Formula; Space group; System; Theory; Result
CaScRh2; Fm-3m; -; DFT-PBE; magnetic moment 0.00 μB per atom
In2Ge3Te3O18; P321; -; DFT-HSE06; enthalpy of formation -1.28 eV atom⁻¹
ScZr2Po4Te2; C2/m; (001)-oriented surface; r2SCAN+rVV10; surface energy 0.19 J/m2
Ag11Bi; C2/m; -; DFT-PBEsol; enthalpy of formation 0.03 eV atom⁻¹
ThHfSi; I4/mmm; (001) surface; DFT-r2SCAN; surface energy 0.98 J/m2
RuSi37; R3; -; DFT-r2SCAN; "elastic shear modulus 66 GPa; Young's modulus of elasticity 162 GPa"
LaPd; Fm-3m; -; DFT-r2SCAN; average volume per atom 27.4 Å³ per atom
BaUO4; P21/c; (100) surface; r2SCAN+rVV10; surface energy 0.88 J/m2